r²SCAN run on H_i near the a-ZrO₂/a-Al₂O₃ interface, host a-ZrO₂, depth from interface 1: 2.8 Å, bonded neighbors: 1 O at q = +1, 2 Zr at q = -1 (remark: one site in one model; a metastable level in HSE06; the glass itself may hold the carrier; the H stays a proton, with its electrons on the stack's own atoms; its depth differs with its charge; the same calculation in HSE06 missed its lab check) finished: +1/0 trap level above the valence band edge of amorphous ZrO₂ = 3.86 eV